Calculated properties

* Ge2HfTiO6 (space group R3m): MACE-MPA-0 (machine-learned potential) elastic constant C44 24.48 GPa, Poisson's ratio (Hill average) 0.333, longitudinal speed of sound in a polycrystal 5.126 km/s, transverse speed of sound in a polycrystal 2.565 km/s, elastic Debye temperature 358.2 K
* V4MnAl (space group P4/mmm): PET-OMat-S (machine-learned potential) elastic constant C44 72.52 GPa, Poisson's ratio (Hill average) 0.347, longitudinal speed of sound in a polycrystal 6.488 km/s, transverse speed of sound in a polycrystal 3.143 km/s, elastic Debye temperature 444.2 K
* SnLaBiPbO6 (space group R3): MACE-MPA-0+D3(BJ) (machine-learned potential) elastic constant C44 34.60 GPa, highest zone-centre vibration of the computed cell 558.9 cm⁻¹, Poisson's ratio (Hill average) 0.360, longitudinal speed of sound in a polycrystal 3.794 km/s, transverse speed of sound in a polycrystal 1.774 km/s, elastic Debye temperature 236.0 K
* Co3CuAl2 (space group P3m1): PET-OMat-S (machine-learned potential) elastic constant C44 60.72 GPa, Poisson's ratio (Hill average) 0.302, longitudinal speed of sound in a polycrystal 5.799 km/s, transverse speed of sound in a polycrystal 3.087 km/s, elastic Debye temperature 447.4 K